DFT results

aqueous cleavage of the Si-O bond of SiF3-OSi(CH3)3 (a cluster model of a silylated oxide or low-k film) by water (helped by H3PO4), 3 additional explicit water molecules, 1 M etchant, associative mechanism / ωB97M-V/C-PCM//B3LYP-D4 (remark: this method missed its lab check; in ωB97M-V/SMD it lies below a neighboring minimum, so is no barrier from that side) / relative free energy of the second transition structure (H transfer) at 25 °C, with the sum of the isolated reactants set to zero: 32.0 kJ/mol
aqueous cleavage of the Si-O bond of Si(OH)2(O⁻)-OSiH3 (a cluster model of SiO2 in an alkali) by acid hydrolysis with H3O⁺, 3 additional explicit water molecules, 1 M etchant, associative mechanism / DLPNO-CCSD(T)/CBS//B3LYP-D4 plus ωB97M-V/SMD solvation (remark: this method missed its lab check; in ωB97M-V/SMD it lies below a neighboring minimum, so is no barrier from that side) / ΔG(separated reactants → TS2) at 25 °C with 2 H transfers in TS2: 11.1 kJ/mol / ΔG(TS3, Si–O cleavage + H transfer) vs. separated reactants at 25 °C: 7.0 kJ/mol
aqueous-phase oxidation of SiF3-SiH3 (a model cluster for silicon) by HO2⁻ at the Si-Si bond, 3 additional explicit water molecules, 1 M etchant, stepwise oxidation / DLPNO-CCSD(T)/CBS//B3LYP-D4 plus ωB97M-V/SMD solvation (remark: this method missed its lab check; in ωB97M-V/SMD it lies below a neighboring minimum, so is no barrier from that side) / ΔG(separated reactants → TS2) at 25 °C with 2 H transfers in TS2: 19.1 kJ/mol / TS4 Gibbs energy ΔG referenced to the separate reactants at 25 °C (Si–O bond rupture): -28.1 kJ/mol
Mo–O bond cleavage in MoO2(OH)-OMoO2OH (MoO3 cluster model) by HF2⁻ and NH4⁺ in aqueous solution, 3 additional explicit water molecules, 1 M preassociated etchant, incoming ligand binds to the metal first / ωB97M-V/C-PCM//B3LYP-D4 (remark: this method missed its lab check; in ωB97M-V/SMD it lies below a neighboring minimum, so is no barrier from that side; includes the metal's uptake of water; the metal may hold too few waters; forms with a further bridge, which can be much lower, were left out) / ΔG‡ of TS2 (Mo–O scission with 2 H transfers, 25 °C) measured from the separated reactants: 5.0 kJ/mol
Si–O bond cleavage in SiH3-OH by F⁻ in aqueous solution, 3 additional explicit water molecules, 1 M etchant, associative mechanism / LC-ωPBE-D3(BJ)/SMD//B3LYP-D4 (remark: this method missed its lab check; no saddle was found, so a constrained structure stands in for it) / ΔG_TS2 (Si-O breaking + H transfer, T = 25 °C, relative to the free reactants): 86.7 kJ/mol
Nb–O bond cleavage in NbO(OH)2-ONbO(OH)2 (a cluster model of Nb2O5) by H3PO4 in aqueous solution, pathway with the entering group first bound to the metal, at 1 M etchant with 3 more explicit waters / ωB97M-V/C-PCM//B3LYP-D4 (remark: this method missed its lab check; in ωB97M-V/SMD it lies below a neighboring minimum, so is no barrier from that side; includes the metal's uptake of water; the metal may hold too few waters; forms with a further bridge, which can be much lower, were left out) / relative free energy of the second transition structure (H transfer) at 25 °C, with the sum of the isolated reactants set to zero: -6.4 kJ/mol / TS4 Gibbs energy ΔG referenced to the separate reactants at 25 °C (Nb–O bond rupture): -9.5 kJ/mol
the aqueous cleavage of the Si-Si bond of SiH3-SiH3 (a cluster model of silicon) by water, 3 further explicit waters, in pure water, direct path with no adduct / ωB97M-V/C-PCM//B3LYP-D4 (remark: this method missed its lab check; in ωB97M-V/SMD it lies below a neighboring minimum, so is no barrier from that side) / ΔG(separated reactants → TS2) at 25 °C with 2 H transfers in TS2: 116.3 kJ/mol
aqueous-phase scission of the silicon–tin bond in SiH3-SnH3 (a molecular model for SiGeSn) by the F⁻ ion, 3 additional explicit water molecules, 1 M etchant, associative mechanism / LC-ωPBE-D3(BJ)/SMD//B3LYP-D4 (remark: this method missed its lab check; no saddle was found, so a constrained structure stands in for it) / ΔG‡(TS2) with respect to the separated reactants for Si–Sn bond scission at 25 °C: 65.4 kJ/mol / ΔG‡ for Si-O bond formation via TS3 measured from the separated reactants at 25 °C: 57.8 kJ/mol
Si–O bond cleavage in Si(OH)2F-OSi(OH)3 (a cluster model of SiO2) by HF2⁻ in aqueous solution, 3 additional explicit water molecules, 1 M etchant, associative mechanism / PBE0-D3(BJ)/SMD//B3LYP-D4 (remark: this method missed its lab check; in ωB97M-V/SMD it lies below a neighboring minimum, so is no barrier from that side) / relative free energy of the second transition structure (H transfer) at 25 °C, with the sum of the isolated reactants set to zero: 19.8 kJ/mol
aqueous cleavage of the Si-O bond of SiF2-O in the ring SiF2O(SiH2O)2 (a cluster model of strained SiO2) by water (helped by H3PO4), 3 additional explicit water molecules, 1 M etchant, associative mechanism / r²SCAN-D4/SMD//B3LYP-D4 (remark: this method missed its lab check; in ωB97M-V/SMD it lies below a neighboring minimum, so is no barrier from that side) / relative free energy of the second transition structure (H transfer) at 25 °C, with the sum of the isolated reactants set to zero: 20.9 kJ/mol / ΔG(TS3, Si–O cleavage + H transfer) vs. separated reactants at 25 °C: 23.3 kJ/mol
Si–N bond-breaking reaction of SiF3-NHSiH3 (a cluster representing silicon nitride) with HF and HCl in water, associative mechanism, 3 additional explicit waters, preformed etchant complex at 1 mol/L / PBE0-D3(BJ)/SMD//B3LYP-D4 (remark: this method missed its lab check; in ωB97M-V/SMD it lies below a neighboring minimum, so is no barrier from that side) / relative free energy of the second transition structure (H transfer) at 25 °C, with the sum of the isolated reactants set to zero: 14.1 kJ/mol
aqueous Si-O scission with the HF/H3O⁺ pair as the etchant (Si(OSiH3)3-OSiH3 cluster for SiO2), associative mechanism, 3 additional explicit waters, preformed etchant complex at 1 mol/L / PBE0-D3(BJ)/SMD//B3LYP-D4 (remark: this method missed its lab check; in ωB97M-V/SMD it lies below a neighboring minimum, so is no barrier from that side) / relative free energy of the second transition structure (H transfer) at 25 °C, with the sum of the isolated reactants set to zero: 71.1 kJ/mol / free energy at 25 °C of the third activated complex (cleavage of the Si-O bond) with the separated reactants taken as zero: 65.6 kJ/mol
aqueous HF + H3PO4 etch step that breaks the Si-O bond of the SiO2 model cluster Si(OSiH3)F2-OSiH3, associative mechanism, 3 additional explicit waters, preformed etchant complex at 1 mol/L / LC-ωPBE-D3(BJ)/SMD//B3LYP-D4 (remark: this method missed its lab check; in ωB97M-V/SMD it lies below a neighboring minimum, so is no barrier from that side) / relative free energy of the second transition structure (H transfer) at 25 °C, with the sum of the isolated reactants set to zero: 32.0 kJ/mol
aqueous Ge–Te oxidation reaction between Br2 and the GeH2(OH)–TeGeH3 molecular cluster model of GeTe, 3 additional explicit water molecules, 1 M etchant, stepwise oxidation / r²SCAN-D4/SMD//B3LYP-D4 (remark: this method missed its lab check; the vibrations don't confirm a saddle) / Gibbs energy of the second transition state relative to the separated reactants (Ge-O forms, Ge-Te breaks and Br-Br breaks, 25 °C): -62.0 kJ/mol
Si-O bond breaking by H2O, with assistance from H3PO4, in the water-solvated Si(OSiH3)(OH)2-OSiH3 cluster model of SiO2, 3 additional explicit water molecules, 1 M etchant, associative mechanism / r²SCAN-D4/SMD//B3LYP-D4 (remark: this method missed its lab check; in ωB97M-V/SMD it lies below a neighboring minimum, so is no barrier from that side) / ΔG(separated reactants → TS2) at 25 °C with 2 H transfers in TS2: 66.8 kJ/mol / ΔG(TS3, Si–O cleavage + H transfer) vs. separated reactants at 25 °C: 72.6 kJ/mol
Ga(OH)2(H2O)–AsH2 + H2O (aqueous Ga–As cleavage, GaAs cluster model), neat H₂O, hydrolytic route, 6 added explicit H₂O / ωB97M-V/SMD//B3LYP-D4 (remark: this method missed its lab check; in ωB97M-V/SMD it lies below a neighboring minimum, so is no barrier from that side; includes the metal's uptake of water; the metal may hold too few waters) / ΔG‡(TS2) with respect to the separated reactants for Ga–As bond scission at 25 °C: 3.3 kJ/mol